crystal & space group & system & functional & result & observed \\
\hline
anatase-type ZrO$_2$(100) surface & - & 8.1 Å slab & PBE & surface energy 0.83 J/m² & ZrO2 (monoclinic, P21/c): mean surface energy = 3.4 J/m² (surface enthalpy, anhydrous surface, averaged over facets, calorimetry on nanoparticles) \\
Cu$_5$Ni(010) surface & C2/m & 7.5 Å slab & LDA & work function Φ 4.76 eV & - \\